Q: What does revTPSS give for rhombohedral ZnAl2SnO6 in No. 146 (ordering with R3 symmetry, 77% of pairs unlike) (remark: doubtful: it includes the strain energy of another functional's geometry)?
A: The relative energy taking the R3 atomic ordering with 100% unlike-species pairs as zero is 9.296 meV per atom.

Task: estimate the LDA result for rhombohedral NaLiTa2O6 in No. 146 (ordering with R3 symmetry, 46% of pairs unlike) (remark: doubtful: it includes the strain energy of another functional's geometry).
Answer: relative energy taking the R3 atomic ordering with 100% unlike-species pairs as zero 47.30 meV per atom

Q: What does HSE06 give for rhombohedral K2ScTlCl6 in No. 146 (ordering with R3 symmetry, 20% of pairs unlike)?
A: The relative energy taking the R3 atomic ordering with 100% unlike-species pairs as zero is -1.326 meV per atom.

Q: What does r2SCAN give for rhombohedral Mg2RuFeO6 in No. 146 (ordering with R3 symmetry, 23% of pairs unlike) (remark: doubtful: the cells may be in different spin or electronic states, so their differences needn't come from the stated change)?
A: The relative energy taking the R3 atomic ordering with 100% unlike-species pairs as zero is -87.38 meV per atom.

Task: estimate the MS1 result for Na2ScInCl6 in R3 (R3 order with 50% unlike pairs) (remark: doubtful: it includes the strain energy of another functional's geometry).
Answer: relative energy taking the R3 atomic ordering with 100% unlike-species pairs as zero -4.035 meV per atom

Q: What does r2SCAN give for rhombohedral SnZnGe2O6 in No. 146 (ordering with R3 symmetry, 42% of pairs unlike)?
A: The relative energy taking the R3 atomic ordering with 100% unlike-species pairs as zero is -211.7 meV per atom.